dimorphite (tetraarsenic trisulfide) (space group Pnma), +1% biaxial strain parallel to (001) / DFT-LDA / calculated E_gap 1.96 eV
ordered Hf1.5Ti2.5C2SO (space group Pm), constrained to the Hf3Zr5C4S2O2 lattice / GGA-PBEsol / electronic density of states near the Fermi level (within about 0.4 eV) 0.432 states/eV per atom
OsCoBa2O6 (space group P4/mmm), ordered P4/mmm structure with 67% unlike-atom pairs / r²SCAN / magnetization M 0.57 μB per atom
post-perovskite PtCaO3 / GLLB-SC / calculated E_gap 2.34 eV